Compound  Symmetry  System  Theory  Remark  Mean radial displacement of the defect's first coordination shell (positive outward) [Å]  Maximum host-atom displacement [Å]
Ta2NbN3  P63/mmc  neutral Nb vacancy, 48-atom cell  r2SCAN  -  0.021  0.164
ordered Fe$_{5}$Ga$_{0.5}$Al$_{2.5}$  C2  neutral vacant Fe site (11-fold site), 32-atom cell  r2SCAN  doubtful: the cells may differ in a second way, such as a distortion that only some of them made, so their differences needn't come from the stated change  -0.066  0.634
ordered BaIn$_{0.5}$Ga$_{1.5}$Ge$_{2}$  P-4m2  neutral vacant Ge site (site 3 of 3), 30-atom cell  r2SCAN  -  -0.265  0.500
Ga8NP7  R3  neutral Ga-on-P antisite (site 3 of 3), 32-atom cell  r2SCAN  -  0.028  0.286